Computed values

When w-Al0.67Sc0.33N:La with La at 16.7% of cation sites ((0001) film, biaxial strain ε = -3%, one quasi-random cation arrangement in an Al24Sc16La8N48 cell) is calculated with r²SCAN+rVV10, the average Bader charge per Al atom is 2.48 e, the average Bader charge per Sc atom is 1.86 e, the average Bader charge per La atom is 1.79 e and the average Bader charge per N atom is -2.16 e.
We ran DFT-PBEsol on an Al-for-Ta substitution in B1 TaC (remark: not checked against measurements) and found that its ΔE_f at a hydrostatic volume change ΔV/V_0 = -1.5% is -83 meV, its ΔE_f at a hydrostatic volume change ΔV/V_0 = +1.5% is 74 meV, its strain-induced change in formation energy, (001) biaxial strain of -2% is -243 meV, its strain-induced change in formation energy, (001) biaxial strain of +2% is 122 meV, its ΔE_f at -1% strain under uniaxial stress along [100] is -46 meV and its ΔE_f at +1% strain under uniaxial stress along [100] is 29 meV.
When the reaction HfCl4 → HfCl3* + Cl* at a full inhibitor layer of bis(dimethylamino)dimethylsilane (bound by SiMe2(NMe2)2 → SiC6H17N2* + ½ H2; 1.2 per nm²), less one molecule per cell, on Pt (111), bare (surface cell area 1.67 nm², p = 10 Pa) is calculated with transition-state theory on optB88-vdW//r²SCAN+rVV10 (remark: not checked against measurements; an unconfirmed saddle; with estimated vibrations), the Arrhenius parameter E_a for the rate constant from the adsorbed state at 250 °C is 0.39 eV, the base-10 logarithm of the unimolecular rate constant from the adsorbed state in s⁻¹ at 250 °C is 9.3, the log10 of the reverse rate constant in s⁻¹ at 250 °C is 11.1 and the log10 of the site-normalised forward rate (s⁻¹) at 250 °C, reverse step neglected is 4.1.
We ran optB88-vdW//r²SCAN+rVV10 on tetrakis(dimethylamido)molybdenum adsorbed on pristine TiN(100) (1.16 nm² periodic slab model) (remark: not checked against measurements; crowded by its periodic images) and found that its molecular adsorption energy, E(surface + molecule) − E(surface) − E(molecule) is -2.83 eV.
We ran RPBE on a single adsorbed W atom on W(110) surface-alloyed with Ga to 25% of the top layer (remark: not checked against measurements; the added element's arrangement is assumed) and found that its adatom migration barrier for hopping in the most favourable direction is 1.648 eV and its activation barrier for atomic exchange between the adatom and the surface layer is 1.654 eV.
We ran r²SCAN+rVV10 on an N atom (in Cl3H3MoN2; bonded to H, N and Mo) of the adsorbed product of the step O-MoCl4* + N2H4 → O-MoCl3(NHNH2)* + HCl (earlier: MoCl5 binds at O-H and loses Cl as HCl) on α-cristobalite SiO2(101) surface with 4.9 single silanol groups per nm² (adsorbate coverage of 0.61 per nm²) (remark: the product may have lower forms) and found that its N-H bond distance is 1.02 Å, its N–N bond length is 1.33 Å, its N-Mo bond distance is 1.97 Å and its z − z(top heavy atom of the adsorbate-free surface) is 1.1 Å.
We ran DD-r²SCAN on B on C's site next to interstitial H in 4H-SiC (P63mc) (in its lowest form at each charge) (remark: not checked against measurements) and found that its V_rel (q = 0) is 6.3 Å³, its formation energy sensitivity to equibiaxial tensile strain in the (001) plane for the defect with charge 0, ∂E_form/∂ε is -160 meV/%, its minimum ∂E_form/∂ε over orientations, uniaxial tension along [100] with lateral relaxation, charge state 0 is -83 meV/% and its highest slope of formation energy vs. tensile strain among defect orientations, uniaxial stress along [100], charge 0 is -54 meV/%.
When a surface Mo atom (bonded to 10 Mo, and to Cl and Si of the adsorbate; 0.1 Å above the adsorbate-free surface's top heavy atom) beside the adsorbed product of the step SiCl4 → SiCl3* + Cl* on bare Mo(110) (coverage 0.89 per nm²) is calculated with RPBE ΔSCF on r²SCAN+rVV10 geometries (remark: its lab check passed, but had no case like this; the product may have lower forms), the E_B(Mo 3d5/2) (E_F = 0, calibrated to one experimental line) is 227.83 eV and the E_B(Mo 3d5/2) − E_B(substrate Mo 3d5/2) is -0.07 eV.
We ran LAK on r²SCAN geometries on an O atom (bonded to 2 In, 1 Ga and 1 Zn; 2.84 Å from the defect) at an O vacancy holding two H (charge 0; as two H on metals; the missing O was bonded to 2 Ga and 1 Zn; nearest metals Ga at 1.9 Å, Zn at 2.1 Å, Ga at 2.2 Å, In at 3.4 Å and Ga at 3.7 Å) in amorphous InGaZnO4 of low density (5.24 g/cm³) (remark: such values missed their lab check; a learned potential made the glass) and found that its C_Q (e²qQ/h) of ¹⁷O is -1.82 MHz.
We ran ωB97M-V//ωB97X-D3(BJ) on gaseous PMe2(NCO) (name: (isocyanato)dimethylphosphine) (remark: not checked against measurements; spin-contaminated; the ion is at best metastable) and found that its anion vertical detachment energy (anion consists of loosely bound fragments) is 3.92 eV.
We ran r²SCAN+rVV10 on t-Hf0.5Zr0.5O2:Ga (P42/nmc) with 6.25% Ga on the cation sublattice and 1.56% charge-compensating V_O on the O sublattice (coherent with the (111) plane of the polar phase at -2% biaxial strain, in its own most stable orientation, one SQS supercell (Hf15Zr15Ga2O63)) (remark: the tetragonal cell is distorted, and is tetragonal only on average) and found that its volume per cation is 33.20 Å³ and its mean biaxial stress (tension positive) is -1.0 GPa.
When a Cu-for-Zn substitution neighboring the O vacancy in wurtzite ZnO (charge +2, spin 1/2, about Cs symmetry, nucleus: Zn with 4 O at 1.95 to 1.97 Å, 3.33 Å from the atom with the most spin, mean of 2 alike) is calculated with r²SCAN on HSE06 geometries (remark: the isotropic part lacks core polarization), the ⁶⁷Zn isotropic hyperfine interaction A_iso is -2.07 MHz and the ⁶⁷Zn anisotropic hyperfine constant b (A∥ = a + 2b) is 0.38 MHz.
We ran transition-state theory on optB88-vdW//r²SCAN+rVV10 on the reaction GeCl4 → GeCl3* + Cl* (opening one of the surface's Si-Si bonds) on H-terminated Si(100)-(2×1), one H per surface dimer atom (surface cell area 1.18 nm², p = 10 Pa) (remark: r2SCAN+rVV10 missed its lab check on sticking probabilities; from a constrained structure, not a true saddle; with estimated vibrations) and found that its lg(r_net / s⁻¹) per site, competing pathways excluded, T = 150 °C is -12.4, its lg(r_net / s⁻¹) per site, competing pathways excluded, T = 250 °C is -9.9, its lg(r_net / s⁻¹) per site, competing pathways excluded, T = 350 °C is -8.2 and its lg(r_net / s⁻¹) per site, competing pathways excluded, T = 450 °C is -7.0.
We ran RPBE//rev-vdW-DF2 on the bond-breaking step that turns adsorbed CHNH into adsorbed CNH plus hydrogen adatom on Al/Ni-terminated NiAl(110) and found that its E_TS − E_IS, with the adsorbed reactant as initial state is 1.10 eV.
When Mo/Co(0001) (single adatom, 3% biaxial tensile strain) is calculated with RPBE (remark: not checked against measurements; functionals disagree on its spin), the adatom migration barrier for hopping in the most favourable direction is 0.319 eV.
We ran HSE06 (partly with r²SCAN force constants) + T-matrix and Boltzmann transport on a substitutional Pt atom in C (Fd-3m) (charge state +2, free-carrier scattering neglected, defect concentration 1 × 10²⁰ cm⁻³) (remark: the same calculation in r2SCAN missed its lab check on dopants that give free carriers; from a small supercell, whose images affect the defect strongly) and found that its κ_lat at 300 K with the defects modeled as pure mass disorder is 520 W m-1 K-1 and its lattice thermal conductivity κ_L at 300 K including only the force-constant perturbation of the defect is 1060 W m-1 K-1.